DFT results

- ZnRh2Ta (#139), Ga substituting for Zn, 1 out of 8: r2SCAN substitutional energy -0.3 eV
- A15 V3Au (Pm-3n), Y substituting for Au, 1 in 8: HSE06 substitutional energy 3.1 eV